{"compound": "Al₂K₂O₃F₂", "space_group": "C2/m", "method": "r²SCAN", "vibrational frequency with the highest IR intensity [cm-1]": 927, "IR intensity of the most intense mode [km/mol]": 850, "summed IR intensity ΣI_IR [km/mol]": 3501, "maximum polar LO phonon wavenumber [cm-1]": 1022}
{"compound": "Mg2FeSbO6", "space_group": "R3", "method": "r2SCAN+U and HSE06", "vibrational frequency with the highest IR intensity [cm-1]": 435, "IR intensity of the most intense mode [km/mol]": 1679, "summed IR intensity ΣI_IR [km/mol]": 7966, "maximum polar LO phonon wavenumber [cm-1]": 752}
{"compound": "LaGaOS2", "space_group": "Pbcm", "method": "r²SCAN", "vibrational frequency with the highest IR intensity [cm-1]": 334, "IR intensity of the most intense mode [km/mol]": 471, "summed IR intensity ΣI_IR [km/mol]": 3217, "maximum polar LO phonon wavenumber [cm-1]": 703}
{"compound": "CuCsO₂", "space_group": "Cmcm", "method": "r²SCAN", "vibrational frequency with the highest IR intensity [cm-1]": 612, "IR intensity of the most intense mode [km/mol]": 1207, "summed IR intensity ΣI_IR [km/mol]": 1520, "maximum polar LO phonon wavenumber [cm-1]": 710}
{"compound": "orthorhombic TiY₂O₅", "method": "r²SCAN", "vibrational frequency with the highest IR intensity [cm-1]": 337, "IR intensity of the most intense mode [km/mol]": 1893, "summed IR intensity ΣI_IR [km/mol]": 8323, "maximum polar LO phonon wavenumber [cm-1]": 884}
{"compound": "KCdZn₂B₂O₆F", "space_group": "P-31c", "method": "r²SCAN", "vibrational frequency with the highest IR intensity [cm-1]": 1243, "IR intensity of the most intense mode [km/mol]": 5434, "summed IR intensity ΣI_IR [km/mol]": 7896, "maximum polar LO phonon wavenumber [cm-1]": 1356}
{"compound": "FeCaF₅", "space_group": "P2₁/c", "method": "r2SCAN+U and HSE06", "vibrational frequency with the highest IR intensity [cm-1]": 520, "IR intensity of the most intense mode [km/mol]": 405, "summed IR intensity ΣI_IR [km/mol]": 2377, "maximum polar LO phonon wavenumber [cm-1]": 662}
{"compound": "AuAsO₄", "space_group": "I-4", "method": "r²SCAN", "vibrational frequency with the highest IR intensity [cm-1]": 746, "IR intensity of the most intense mode [km/mol]": 2558, "summed IR intensity ΣI_IR [km/mol]": 3765, "maximum polar LO phonon wavenumber [cm-1]": 855}